First-principles data

HfSSe in C2/m, sheet, 2 layers by r2SCAN+D3(BJ) → directionally averaged hole effective mass (harmonic mean) 0.208 mₑ
monoclinic arsenic triselenide (As₂Se₃) in P2₁/c, atomically thin sheet, 2 ML by PBE+D3(BJ) → directionally averaged hole effective mass (harmonic mean) 0.379 mₑ
Cu2InGaO4 in P-3m1 by GGA-PBE (remark: doubtful) → directionally averaged hole effective mass (harmonic mean) 3.073 mₑ
CdCl2 in R-3m, sheet, 1 layer by rVV10 → directionally averaged hole effective mass (harmonic mean) 1.087 mₑ
monoclinic strontium hafnium zirconium oxide Sr₄HfZrO₈ in P2/m by GGA-PBE → directionally averaged hole effective mass (harmonic mean) 1.374 mₑ, formation energy referenced to the Pbam phases of Sr₂HfO₄ and Sr₂ZrO₄ 0.256 meV per atom
Hf2ZrS2Se4 in Cm, sheet, 1 layer by r2SCAN+D3(BJ) → directionally averaged hole effective mass (harmonic mean) 0.221 mₑ
tetragonal LaSiGeNbO₈ in I4̄m2 by GGA-PBEsol → directionally averaged hole effective mass (harmonic mean) 1.218 mₑ
monoclinic Ge₄SnSiN₈ in Pm by PBE+D3(BJ) (remark: doubtful) → directionally averaged hole effective mass (harmonic mean) 4.933 mₑ
monoclinic cadmium magnesium zinc oxide CdMg₂Zn₂O₅ in Cm by GGA-PBE (remark: doubtful) → directionally averaged hole effective mass (harmonic mean) 0.721 mₑ
rhombohedral Cu₃TaSeS₃ in R3m by DFT-LDA → directionally averaged hole effective mass (harmonic mean) 0.700 mₑ
monoclinic strontium magnesium oxide SrMgO₄ in P2₁/c by DFT-LDA → directionally averaged hole effective mass (harmonic mean) 2.518 mₑ
trigonal platinum disulfide (PtS₂) in P3̄m1, atomically thin sheet, 3 ML by rev-vdW-DF2 → directionally averaged hole effective mass (harmonic mean) 1.088 mₑ